Calculated properties

formula  symmetry  case  functional  remark  ordinary R$_H$ at 295 K (H ∥ a, low-field limit, negative if electron-like) [×10⁻¹⁰ m³/C]  ordinary Hall coefficient R$_0$ in the low-field limit (T = 295 K, H ∥ c, negative for electrons) [×10⁻¹⁰ m³/C]  low-field ordinary Hall constant at 295 K, averaged over field directions (positive if hole-like) [×10⁻¹⁰ m³/C]
La$_2$B$_3$Br  P-6m2  DFT-r2SCAN optimised crystal structure  PBEsol + Boltzmann transport with a constant mean free path  the same calculation in r2SCAN missed its lab check; the mean Hall coefficient's sign depends on the scattering that is assumed  -8.74  3.24  -4.75